BiInSe3 (P21/m) by AMSET without the carriers' screening of phonons (r2SCAN's bands fitted to HSE06's, with spin-orbit coupling) => share of polar phonons in the pure crystal's scattering of electrons at 600 K 98 %, ratio of the best axis's peak power factor with electrons at 600 K by AMSET to the worst axis's at that doping 7.0, peak power factor with electrons at 600 K by AMSET along the best axis 7.6 μW/(cm K²), conductivity with 10¹⁹ electrons per cm³ at 600 K by AMSET 34 S/cm, mobility with 10¹⁹ electrons per cm³ at 600 K by AMSET 21 cm²/(V s)
YMoC2 (Pnma), (101) surface by r2SCAN => surface energy 1.64 J/m2
defect chalcopyrite Al2ZnSe4, (102) facet by r2SCAN+rVV10 => surface energy 0.75 J/m2
TlKO2 (R-3m) by r2SCAN+rVV10 => density 7.39 g/cm³, energy above competing phases -149 meV/atom, cohesive energy 3.49 eV/atom